formula, space group, theory, remark, energy of mixing from Zn3SiO5 and Mg3SiO5 in the P4/nmm structure [meV/atom]
Mg5ZnSi2O10, C2/m, GGA-PBE, doubtful: the cell and its end members may not have kept one structure, -0.108
Mg2ZnSiO5, "Cmme, orthorhombic", GGA-PBE, doubtful: the cell and its end members may not have kept one structure, 0.623